{"formula": "GeSi₂N₄", "sg": "Imma", "case": "ε_biax = -1.6% in the (001) plane", "xc": "MACE-MPA-0 (machine-learned potential)", "mean atomic volume [Å3/atom]": 8.8}
{"formula": "Ga₃NPAs", "sg": "Cm", "case": "ε_biax = +0.5% in the (001) plane", "xc": "DFT-PBEsol", "mean atomic volume [Å3/atom]": 17.6}
{"formula": "PbCu₂PAs", "sg": "P4mm", "case": "pressure: 2 GPa", "xc": "PET-OMat-S (machine-learned potential)", "mean atomic volume [Å3/atom]": 20.5}
{"formula": "SiTi", "sg": "I4̄m2", "xc": "PET-OMAD-S (machine-learned potential)", "mean atomic volume [Å3/atom]": 15.5}